ilmenite-type MnSnO3 (space group R-3) was studied in AM05, where its net magnetic moment equals 0.0 μB per atom.